Computed values

Formula	Symmetry	Case	Theory	Remark	Segregation energy per Si atom from the bulk to the relaxed fracture surface (negative for an embrittler) [eV]	Relative change in relaxed work of separation with respect to the pure crystal [%]	Griffith work of fracture after relaxation (both fracture surfaces together) [J m⁻²]
MoSi2	I4/mmm, #139	cleavage through a sheet of Si on Mo sites in the (001) plane, C11b structure, 2.44 Si/nm² or 1 Si per 4 primitive surface cells, neutral cell, separation across a 1.33 Å gap, both halves Si-terminated	PBEsol on rescaled r²SCAN geometries	not checked against measurements	-2.66	-19.8	4.23